crystal & system & method & remark & work function [eV] \\
\hline
MoCo2B4 & (001) film, about 12 Å thick, with Mn for the outermost Co & DFT-LDA & doubtful & 5.00 \\
Au2Ag & (0001) film, about 14 Å thick ({111} on the underlying cubic axes) & WC & - & 5.08 \\